First-principles data

compound  space group  functional  result
Mg3GeC2N6  C2/m  DFT-r2SCAN  orientationally averaged effective hole mass (harmonic average) 1.085 m0; Γ-point frequency of the computational cell's topmost phonon branch 2094 1/cm
RhBaAsO6  P312  DFT-HSE06  lowest ω_opt(Γ) (< 0 if imaginary) 88.80 1/cm